Calculated properties

Q: What does r2SCAN on r2SCAN+rVV10 geometries give for a surface Ru atom (bonded to H, 6 Al and 4 Ru; level with the adsorbate-free surface's top heavy atom) beside reacted HCl (split into Cl (on Al and Ru) and H (on Ru)) on bare RuAl(110) (coverage 1.00 per nm²) (remark: other products may be lower)?
A: The Bader charge of Ru (ground state) is -1.62 e and the Bader charge of Ru (with the core hole, counting its charge) is -1.48 e.

Q: What does r2SCAN on r2SCAN+rVV10 geometries give for a surface Ru atom (bonded to 9 Ru, and to C of the adsorbate; 0.1 Å above the adsorbate-free surface's top heavy atom; one of 2 alike) beside the adsorbed product of the step Co(C5H5)(CO)* → Co(C5H5)* + CO* (earlier: CoCp(CO)2 dissociates at its bond to CO) on bare Ru(0001) (coverage 0.99 per nm²) (remark: not fully relaxed in its magnetic state; may be in another magnetic state; the product may have lower forms)?
A: The Bader charge of Ru (ground state) is 0.07 e and the Bader charge of Ru (with the core hole, counting its charge) is -0.23 e.

Task: estimate the r2SCAN on r2SCAN+rVV10 geometries result for a Ru atom (bonded to 4 O) of intact adsorbed RuO4 on pristine molybdenum (110) substrate (coverage 0.89 per nm²) (remark: partly dissociated, with a bond stretched by over 18%; at best metastable, as a reacted form is lower).
Answer: Bader charge of Ru (ground state) 1.38 e, Bader charge of Ru (with the core hole, counting its charge) 1.01 e and adsorbate's gain of Bader electrons with the core hole (which overstates the charge transfer) 1.10